{"compound": "TiBC", "space_group": "P63/mmc", "method": "r2SCAN", "density [g/cm^3]": 4.822, "average nearest-neighbour interatomic distance [angstrom]": 1.886, "unit-cell parameter a [angstrom]": 2.817, "length of lattice vector c [angstrom]": 7.084, "⟨d⟩ from the Ti site to its 12 NNs [angstrom]": 2.405}
{"compound": "Ge7Si", "space_group": "No. 8", "system": "applied [100]–[010] shear of +4.5%", "method": "PBEsol", "strain energy [meV/atom]": 5.902, "shear component of the stress tensor [GPa]": 1.821}
{"compound": "Ga3AlNSb3", "space_group": "No. 6", "method": "HSE06", "calculated VBM–CBM gap [eV]": 0.00}
{"compound": "YRu2GeSi", "space_group": "No. 107", "system": "+3% equibiaxial strain in (001)", "method": "r2SCAN", "perpendicular strain ε_⊥ along the (001) normal [%]": -2.366}
{"compound": "In4SbBi3", "space_group": "No. 215", "method": "PBEsol", "lowest ω_opt(Γ) (< 0 if imaginary) [cm^-1]": 21.11}
{"compound": "RbTlSb2S4", "space_group": "No. 5", "method": "SG4", "lowest ω_opt(Γ) (< 0 if imaginary) [cm^-1]": 24.24}
{"compound": "Tl2ICl", "space_group": "No. 38", "system": "+1% equibiaxial strain in (001)", "method": "TASK", "calculated VBM–CBM gap [eV]": 3.35}
{"compound": "BaScB2O6", "space_group": "No. 148", "method": "PBEsol+SOC", "near-Fermi-level density of states (DOS, window half-width ≈ 0.2 eV) [states/eV per atom]": 0.539}
{"compound": "TiWSi2", "space_group": "No. 31", "method": "PBEsol", "mean atomic volume [Å³ per atom]": 14.3}
{"compound": "NiPt5Cu4Ga2", "space_group": "No. 12", "method": "BEEF-vdW", "formation enthalpy [eV atom⁻¹]": -0.33}
{"compound": "rock-salt InN", "system": "uniaxial [110] strain of +3%, laterally clamped", "method": "HSE06", "calculated lowest direct band-gap energy E_dir [eV]": 1.437, "strain energy [meV/atom]": 11.73, "tension-positive uniaxial stress [GPa]": 9.706, "lab value": "unstrained InN (P63mc): band gap 0.7 eV (approximate)"}
{"compound": "NaLiZrSe3", "space_group": "No. 12", "method": "evGW0@r2SCAN", "calculated VBM–CBM gap [eV]": 2.25}
{"compound": "Ta3NbW2Ru2", "space_group": "No. 25", "method": "PBEsol", "mean atomic volume [Å³ per atom]": 16.0}
{"compound": "SrCaNCl", "space_group": "No. 160", "method": "PET-MAD-S 1.6 (machine-learned potential)", "remark": "without LO-TO splitting", "highest Γ-point phonon frequency [cm^-1]": 404}
{"compound": "Sr6ZrO8", "space_group": "No. 225", "system": "at p = 8 GPa", "method": "DD-RSH-CAM", "calculated VBM–CBM gap [eV]": 7.01}
{"compound": "CdZn3Te4", "space_group": "No. 6", "system": "using the MgZn3Te4 cell parameters", "method": "HSE06", "calculated VBM–CBM gap [eV]": 1.98}
{"compound": "half-Heusler YPdSb", "space_group": "F-43m", "system": "-1.2% biaxial strain in the (001) plane", "method": "B3LYP", "calculated lowest direct band-gap energy E_dir [eV]": 1.706}
{"compound": "ZnSnF6", "space_group": "No. 148", "system": "+3% equibiaxial strain in (0001)", "method": "r2SCAN", "low-frequency dielectric constant": 5.7}
{"compound": "Ca2HgSSe2", "space_group": "Cmc21", "method": "M05", "calculated VBM–CBM gap [eV]": 3.56}
{"compound": "InGa5P6", "space_group": "No. 146", "method": "HSE06", "formation enthalpy [eV atom⁻¹]": -0.47}
{"compound": "HfZrMoNi", "space_group": "No. 99", "method": "MS-B86bl", "formation enthalpy [eV atom⁻¹]": -0.24}
{"compound": "Sn2SSe", "space_group": "No. 31", "method": "r2SCAN+rVV10", "calculated VBM–CBM gap [eV]": 0.86}
{"compound": "HfZr4Ag", "space_group": "No. 123", "method": "PET-OMAD-S (machine-learned potential)", "C44 [GPa]": 50.34, "Poisson's ratio (Hill)": 0.393, "longitudinal sound velocity v_l (polycrystalline) [km/s]": 3.798, "polycrystalline transverse sound velocity [km/s]": 1.598, "θ_D from the mean sound velocity [K]": 194.3}
{"compound": "BaCa3Pd", "space_group": "No. 221", "method": "SCAN+rVV10", "mean atomic volume [Å³ per atom]": 38.5}